[rev-vdW-DF2] WSSe (P3m1), neutral W-on-Se antisite (site 2 of 4), 36-atom cell (remark: doubtful: the moment doesn't fit the electron count, so bands are partly filled on this k-mesh): total spin moment per cell = 0.730 Bohr magnetons, max. atomic spin moment m_s = 0.282 Bohr magnetons
[LDA] Mo1 Se1 Te1 (No. 6): directional harmonic mean hole mass ⟨1/m_h*⟩⁻¹ = 1.308 m_e
[HSE06@PBE] hexagonal La2O3, (0001) surface, 18.1-Å-thick slab: calculated VBM–CBM gap = 5.65 eV; vs experimental value: bulk La2O3 (P-3m1): band gap = 6.0 eV (approximate)
[PBE] Ag1 Al1 (No. 166), (11-20) surface, 10.4-Å-thick slab: work function = 4.23 eV
[PBE] GaAlSb2 (P3m1), (11-20) surface, 6.5 Å film: VBM depth below vacuum = 4.96 eV
[MACE-MPA-0 (machine-learned potential)] Al1 Ga3 N4 (No. 156), germanium substituting for nitrogen (Ge_N) (site 3 of 4), site fraction 1/16: substitution energy = 5.06 eV
[HSEsol] In3 N13 Sc6 Si2 Y6 (No. 1), well-separated dopants (remark: doubtful): total spin moment per cell = 0.222 Bohr magnetons, max. atomic spin moment m_s = 0.186 Bohr magnetons
[PET-MAD-S 1.6 (machine-learned potential)] In1 Mg1 (No. 166): elastic tensor component C44 = 21.32 GPa, VRH Poisson's ratio = 0.326, polycrystalline longitudinal sound velocity = 3.629 km/s, polycrystalline transverse sound velocity = 1.844 km/s, Debye temperature from elastic constants = 217.2 K
[HSEsol] Pb3Sn2S2Se3 (R-3m): calculated VBM–CBM gap = 0.40 eV
[r2SCAN] C3 Ta2 Zr1 (No. 59) (remark: doubtful): average DOS within approximately ±0.4 eV of the Fermi level = 0.268 states/eV per atom
[r2SCAN] K8 S3 Se1 (No. 221): isotropic shear modulus μ (Hill approximation) = 9.52 GPa, isotropic Young's modulus in the Voigt–Reuss–Hill (VRH) scheme = 24.59 GPa, alloy formation enthalpy from the Fm-3m parent compounds K2Se and K2S = 2.372 meV per atom, VRH Poisson's ratio = 0.291, polycrystalline longitudinal sound velocity = 4.085 km/s, polycrystalline transverse sound velocity = 2.216 km/s
[LDA] CoAl3 (P4/mmm), (110) surface, 5.8 Å film (remark: doubtful): average DOS within approximately ±0.2 eV of the Fermi level = 0.787 states/eV per atom
[rVV10] Nb1 Te4 W1 (No. 8), nanosheet, 3 layers thick: average DOS within approximately ±0.2 eV of the Fermi level = 0.546 states/eV per atom
[r2SCAN] Fe1 Ni1 (No. 12), (100) surface, 4.1-Å-thick slab (remark: doubtful: it includes the strain energy of another functional's geometry): surface energy γ = 2.13 J/m2
[PET-OMat-S (machine-learned potential)] La1 Ni2 P2 (No. 139): formation energy from the elements = -1.01 eV atom⁻¹
[PBE] W2MoSi6 (C222), (001) surface, 6.6 Å film: work function = 4.48 eV